DFT results

According to r²SCAN+SOC, NaCrGeSe3 [P21/m] has a magnetic anisotropy constant of 0.0072 MJ/m³ and a magnetic anisotropy energy of 0.0061 meV per magnetic atom. At the r²SCAN+SOC level, CsGdO$_{8}$S$_{2}$ [#147] shows a magnetic anisotropy constant of -0.045 MJ/m³ and a magnetic anisotropy energy of -0.061 meV per magnetic atom. According to r²SCAN+SOC, ClGdO [#129] has a magnetic anisotropy constant of -0.12 MJ/m³ and a magnetic anisotropy energy of -0.039 meV per magnetic atom. According to r²SCAN+SOC, CoMn$_{8}$ [#139] has a magnetic anisotropy constant of 0.096 MJ/m³ and a magnetic anisotropy energy of 0.0084 meV per magnetic atom. At the r²SCAN+SOC level, CrH$_{5}$Rb$_{2}$ [#123] shows a magnetic anisotropy constant of -0.039 MJ/m³ and a magnetic anisotropy energy of -0.036 meV per magnetic atom. At the r²SCAN+SOC level, AlFe$_{2}$Hf [#123] shows a magnetic anisotropy constant of 2.37 MJ/m³ and a magnetic anisotropy energy of 0.42 meV per magnetic atom. According to r²SCAN+SOC, Bi$_{2}$ClGdO$_{4}$ [#123] has a magnetic anisotropy constant of 0.068 MJ/m³ and a magnetic anisotropy energy of 0.058 meV per magnetic atom. According to r²SCAN+SOC, FeHf$_{2}$Sc [#63] has a magnetic anisotropy constant of 2.20 MJ/m³ and a magnetic anisotropy energy of 1.1 meV per magnetic atom.